First-principles data

Q: What does PET-OMat-S (machine-learned potential) give for Ir₃RhAl₄ (Im3̄m, no. 229)?
A: The speed of sound (longitudinal, polycrystalline) is 5.423 km/s, the polycrystalline transverse sound velocity is 2.894 km/s and the Debye temperature (elastic) is 402.8 K.

Task: estimate the DFT (PBE) result for L12 ScGa₃ (Pm3̄m, no. 221).
Answer: speed of sound (longitudinal, polycrystalline) 4.473 km/s, polycrystalline transverse sound velocity 2.447 km/s and Debye temperature (elastic) 312.5 K

Q: What does PET-OMat-S (machine-learned potential) give for spinel cadmium indium selenide?
A: The speed of sound (longitudinal, polycrystalline) is 3.519 km/s, the polycrystalline transverse sound velocity is 1.591 km/s and the Debye temperature (elastic) is 176.4 K.

As measured, VN (Fm-3m) has a Debye temperature of 527 K (NaCl type, 298 K, diffraction, X-ray Debye-Waller factors).
Q: What does GFN1-xTB (tight binding) give for rock-salt vanadium nitride?
A: The speed of sound (longitudinal, polycrystalline) is 5.844 km/s, the polycrystalline transverse sound velocity is 2.616 km/s and the Debye temperature (elastic) is 434.5 K.